* NaNiPaSe3 (space group Cmcm): r2SCAN shifted to the HSE06 gap calculated onset above band gap 0.10 eV, onset of direct absorption at 10 per μm 1.84 eV, direct absorption at 589 nm 32 per μm, efficiency of an ideal solar cell 0.5 μm thick by direct absorption 30.1 %
* ilmenite NaBiO3 (space group R-3): r2SCAN shifted to the HSE06 gap calculated onset above band gap 0.22 eV, onset of direct absorption at 10 per μm 3.32 eV, direct absorption at 589 nm 0.00 per μm, efficiency of an ideal solar cell 0.5 μm thick by direct absorption 5.9 %